Calculated properties

compound, symmetry, functional, remark, magnetic moment [μ_B/atom]
RhPbP, No. 129, DFT (r2SCAN), -, 0.00
HfGeTe, No. 129, r²SCAN+rVV10, -, 0.00
LiReO₂F₄, No. 113, r²SCAN+rVV10, -, 0.00
MgRh₂Ge, No. 225, DFT (r2SCAN), -, 0.00
Ba2ScAlSiO7, P21/m, DFT (r2SCAN), -, 0.00
MnCo₅Ge₂, No. 123, DFT (r2SCAN), -, 1.29
PbGeS₂, No. 26, rev-vdW-DF2, -, 0.00
Ca4O3(OH)2, P-3m1, r²SCAN+rVV10, -, 0.00
LiAgO₂, No. 14, r²SCAN+rVV10, -, 0.00
BaAuSi, No. 47, DFT (r2SCAN), -, 0.00
LaPt₂Ge, No. 63, DFT (r2SCAN), -, 0.00
Tl₃SbTeS₂, No. 19, HSE06+D3, -, 0.00
LaPtGe, Pmmn, DFT (r2SCAN), -, 0.00
AgTi₂NbS₆, No. 148, r²SCAN+rVV10, -, 0.00
Lu₂SnSe₄, No. 227, r²SCAN+rVV10, -, 0.00
KLuS2, R-3m, r²SCAN+rVV10, -, 0.00
AlN, No. 148, DFT (r2SCAN), -, 0.00
HfSnBr₆, No. 148, r²SCAN+rVV10, -, 0.00
AcAuZn, No. 194, DFT (r2SCAN), -, 0.00
Tl₃VS₄, No. 217, r²SCAN+rVV10, -, 0.00
Na₃ScCl₆, No. 14, hybrid DFT (HSE06), -, 0.00
Ir6In2Sn3B2, P-62m, DFT-LDA, -, 0.00
Sr2Mo2Ni12Ga3, R3m, DFT (r2SCAN), -, 0.00
Ti₃Ru₄PtGe₂, No. 166, DFT (r2SCAN), the magnetic order is undecided, 0.17